- Cs<sub>3</sub>Hf<sub>4</sub>KTe<sub>8</sub> (No. 160): BEEF-vdW formation energy per atom -0.82 eV/atom